Simulation summary

crystal; space group; case; method; remark; result
Ga2GeN; No. 194; -; BEEF-vdW; -; calculated band-gap energy 0.00 eV
Hf6CuAuAl4; No. 139; -; DFT-PBEsol; -; ΔEf -0.35 eV per atom
Mn2Fe3AlS8; No. 166; -; HISS; doubtful; calculated band-gap energy 1.43 eV
Li8SnGeO8; Amm2; +4.5% shear strain between [010] and [001]; G0W0+BSE; -; "Eb (lowest direct exciton) 1.046 eV; energy of the first bright exciton 5.034 eV; strong-absorption edge at α = 10 × 10⁴ cm⁻¹ 4.907 eV; reflectance at 589 nm 7.855 %; n at 589 nm 1.779"
Pd4Si; No. 129; +2.4% shear deformation between [100] and [001]; PET-MAD-S 1.6 (machine-learned potential); -; "elastic strain energy 1.326 meV atom⁻¹; τ 1.182 GPa"
Co7In; No. 225; -; DFT-PBEsol; -; ΔEf 0.20 eV per atom
Pt2Ru2GeSi3; No. 6; -; MACE-MPA-0 (machine-learned potential); -; mean atomic volume 14.9 A^3/atom
Mg2SnHg2S5; No. 160; pressure: 12 GPa; hybrid DFT (HSE06); -; mean density of states in a window of roughly ±0.2 eV centred on EF 0.117 states/eV per atom
Fe2CoPt2Ni; P4mm; -; MACE-MPA-0 (machine-learned potential); without LO-TO splitting; highest Γ-point phonon frequency 246 cm^-1
Rb2UF6; No. 189; -; BEEF-vdW; -; magnetic moment 0.22 μB per atom
Co5Pt4Ni; No. 47; -; HSEsol; -; "mean density of states in a window of roughly ±0.2 eV centred on EF 0.443 states/eV per atom; degree of spin polarisation around EF -46.48 %; highest spin magnetic moment among all atomic sites 2.315 μ_B"
Ge2Pb7C3; Cm; -; PET-MAD-S 1.6 (machine-learned potential); without LO-TO splitting; highest Γ-point phonon frequency 592 cm^-1
Pb4Fe3O8Cl; No. 123; pressure: 3 GPa; DFT-PBEsol; -; magnetic moment 0.69 μB per atom
Ca2Pb4Se3S3; No. 10; -; DFT-PBEsol; without LO-TO splitting; highest Γ-point phonon frequency 234 cm^-1
Hf2FeIr2CoGa2; No. 115; -; PBEsol+SOC; -; "mean density of states in a window of roughly ±0.2 eV centred on EF 0.349 states/eV per atom; highest spin magnetic moment among all atomic sites 0.933 μ_B; largest magnitude of the atomic orbital moment μL 0.027 μ_B"
Ag3TeSe4; No. 65; -1% uniaxial deformation along [001]; DFT (r2SCAN); doubtful; mean density of states in a window of roughly ±0.4 eV centred on EF 0.439 states/eV per atom
AcAgTeO6; No. 149; -; SevenNet-l3i5 (machine-learned potential); without LO-TO splitting; highest Γ-point phonon frequency 616 cm^-1
CaLa2O4; No. 227; -; hybrid DFT (HSE06); -; mean atomic volume 18.6 A^3/atom
Ge5S2SeTe2; No. 12; -; PET-OMat-S (machine-learned potential); -; mean atomic volume 23.4 A^3/atom
Mg4ScAg5; P4/mmm; -; DFT (r2SCAN); -; "reflectance at 589 nm 66.83 %; n at 589 nm 1.750; optical extinction coefficient at a wavelength of 589 nm 3.679; n at 193 nm 0.854; optical extinction coefficient at a wavelength of 193 nm 1.556"
Fe2Ni9Cu; No. 123; -; EAM (force field); -; bulk modulus 162 GPa
C2N4O4Te3; C2/c; at 6 GPa; rVV10; doubtful: the cell isn't fully relaxed; mean density of states in a window of roughly ±0.4 eV centred on EF 0.183 states/eV per atom
Hf2FeGe; Cmcm; -; hybrid DFT (HSE06); doubtful: it includes the strain energy of another functional's geometry; ΔEf -0.38 eV per atom
RhAgCuAl5; No. 156; -; DFT (r2SCAN); -; "density ρ 5.502 g/cm³; ⟨dNN⟩ 2.495 Å; a 4.254 Å; cell length c 7.880 Å; average nearest-neighbor distance at the 11-coordinate Rh site 2.645 Å"